When Sc$_2$AsPO$_8$ in #119 is calculated with rSCAN (remark: doubtful: it includes the strain energy of another functional's geometry), the energy of mixing from ScPO4 and ScAsO4 in the I41/amd structure is 5.387 meV/atom.